PBEsol on HSE06 geometries gives Si on Ga's site next to a vacancy of Ga in wurtzite GaN [P63mc] (charge -1, spin 1/2, about C1 symmetry, nucleus: Ga with 4 N at 1.92 to 1.96 Å, 1.92 Å from the atom with the most spin, the lower in isotropic coupling's size of 2 such) a nuclear quadrupole coupling constant (NQCC) of gallium-69 of 13.6 MHz and a Voronoi spin population of the atom of -0.003 electrons.